Computed values

formula; symmetry; system; method; result
Cs₂PbO₃; Cmc2₁; [001] axis strained uniaxially by +2%; PBE; "largest O–ligand distance in the first coordination shell 2.238 Å; mean lateral strain ε_lat -0.442 %"
CdSnZn₂O₄; Imm2; pressure: 5 GPa; PBE+D3(BJ); "largest O–ligand distance in the first coordination shell 2.264 Å; volume change -12.22 %"
ordered Al₀.₅Ga₁.₅O₃; Cm; biaxially strained by +2% in the (010) plane; PBEsol; "largest O–ligand distance in the first coordination shell 2.076 Å; (010) out-of-plane strain -1.026 %"
Mg₃CdZn₂O₆; Cm; biaxially strained by -2% in the (001) plane; PBE; "largest O–ligand distance in the first coordination shell 2.208 Å; (001) out-of-plane strain 2.114 %"
BaSrRu2O6; Amm2; -0.75% biaxial strain in the (100) plane; PBE; "largest O–ligand distance in the first coordination shell 2.064 Å; (100) out-of-plane strain 0.446 %"
In₂GeSiO₇; Cm; [100] axis strained uniaxially by +0.75%; PBEsol; "largest O–ligand distance in the first coordination shell 1.759 Å; mean lateral strain ε_lat -0.241 %"
MgCdZnO₃; Cm; [001] axis strained uniaxially by +3%; PBEsol; "largest O–ligand distance in the first coordination shell 2.205 Å; mean lateral strain ε_lat -1.295 %"
InAlO3; Cm; -3% biaxial strain in the (001) plane; PBEsol; "largest O–ligand distance in the first coordination shell 2.194 Å; (001) out-of-plane strain 1.575 %"
ordered Hf₀.₅Zr₀.₅O₂; Cmmm; biaxially strained by -2% in the (001) plane; PBEsol; "largest O–ligand distance in the first coordination shell 2.090 Å; (001) out-of-plane strain 1.389 %"
Nb3TaO8; C222; at 8 GPa; r2SCAN; "largest O–ligand distance in the first coordination shell 2.196 Å; volume change -4.327 %"
MgSn₃Zn₂O₆; Pm; biaxially strained by -1% in the (001) plane; PBE+D3(BJ); "largest O–ligand distance in the first coordination shell 2.300 Å; (001) out-of-plane strain 0.696 %"
HfZrTi₂O₈; C222; [010] axis strained uniaxially by -1%; PBEsol; "largest O–ligand distance in the first coordination shell 2.151 Å; mean lateral strain ε_lat 0.309 %"
vanadyl arsenate (VAsO₅); Pmn2₁; biaxially strained by -1.5% in the (001) plane; PBE+D3(BJ); "largest O–ligand distance in the first coordination shell 2.036 Å; (001) out-of-plane strain 1.413 %"
Ca2TiSnO6; Pmm2; at 8 GPa; PBEsol; "largest O–ligand distance in the first coordination shell 2.032 Å; volume change -5.415 %"
ZrSi₂O₆; C222; biaxially strained by -1.2% in the (001) plane; PBEsol; "largest O–ligand distance in the first coordination shell 1.623 Å; (001) out-of-plane strain 1.537 %"
ordered Sn₀.₅Ge₀.₅O₂; Pmn2₁; biaxially strained by -3% in the (010) plane; PBE; largest O–ligand distance in the first coordination shell 2.115 Å
Cu₂NiO₄; Imma; biaxially strained by -0.5% in the (001) plane; PBE; "largest O–ligand distance in the first coordination shell 1.985 Å; (001) out-of-plane strain 0.718 %"
WNbO₄; Cmmm; [010] axis strained uniaxially by -1.5%; PBEsol; "largest O–ligand distance in the first coordination shell 2.065 Å; mean lateral strain ε_lat 0.318 %"
LiV₂O₄; P2₁/m; [001] axis strained uniaxially by -1.5%; PBE; largest O–ligand distance in the first coordination shell 2.163 Å
LiAlW₂O₈; P2; biaxially strained by -1.5% in the (100) plane; PBE; "largest O–ligand distance in the first coordination shell 2.074 Å; (100) out-of-plane strain 1.096 %"
CdZnGeO4; Imma; -; PBEsol; largest O–ligand distance in the first coordination shell 2.206 Å
HfSnGe₂O₈; Cmm2; biaxially strained by -1.2% in the (010) plane; PBEsol; "largest O–ligand distance in the first coordination shell 2.068 Å; (010) out-of-plane strain 0.384 %"
theta-aluminum oxide; C2/m; [001] axis strained uniaxially by -2%; PBEsol; "largest O–ligand distance in the first coordination shell 1.993 Å; mean lateral strain ε_lat 0.619 %"
GeSi3O8; C2/m; +1% biaxial strain in the (100) plane; PBE; "largest O–ligand distance in the first coordination shell 1.930 Å; (100) out-of-plane strain -0.907 %"